Computed values

Ge, S–In defect pair (S_Ge–In_Ge), at the measured lattice, charge 0, spin 1/2, about C3v symmetry, nucleus: In with 3 Ge at 2.56 Å and 1 S at 2.65 Å, part of the defect, 4.03 Å from the atom with the most spin by hybrid DFT (HSE06) (remark: the cell is far too small for this state; sensitive to the k-mesh; rough, as it's sensitive to the k-mesh; the isotropic part lacks core polarization) => Fermi contact hyperfine parameter a of ¹¹⁵In 23.8 MHz, b(¹¹⁵In) (A∥ = a + 2b) 1.86 MHz
bixbyite In2O3, Zn–Ti defect pair (Zn_In–Ti_In), charge +1, spin 1/2, on the In site with 6 O at a mean 2.19 Å and the In site with 6 O at a mean 2.19 Å, about C1 symmetry, nucleus: In with 6 O at 2.15 to 2.26 Å, 2.26 Å from the atom with the most spin by hybrid DFT (HSE06) (remark: a lower, rearranged state exists; the isotropic part lacks core polarization) => Fermi contact hyperfine parameter a of ¹¹⁵In -58.8 MHz, b(¹¹⁵In) (A∥ = a + 2b) -1.92 MHz
InGaZnO4 (P2/m), W–Li defect pair (W_In–Li_Zn), Ga and Zn ordered in rows, charge +1, spin 1/2, on the In site with 6 O at a mean 2.19 Å, about C1 symmetry, nucleus: In with 6 O at 2.13 to 2.29 Å, 3.34 Å from the atom with the most spin by DD-PBE0 on HSE06 geometries (remark: sensitive to the k-mesh; the isotropic part lacks core polarization) => Fermi contact hyperfine parameter a of ¹¹⁵In 401 MHz, b(¹¹⁵In) (A∥ = a + 2b) 5.93 MHz
GaN, In–Fe defect pair (In_Ga–Fe_Ga), charge +1, spin 2, about Cs symmetry, nucleus: In with 4 N at 2.09 to 2.16 Å, part of the defect, 3.2 Å from the atom with the most spin by hybrid DFT (HSE06) (remark: the isotropic part lacks core polarization) => Fermi contact hyperfine parameter a of ¹¹⁵In 33.2 MHz, b(¹¹⁵In) (A∥ = a + 2b) -0.44 MHz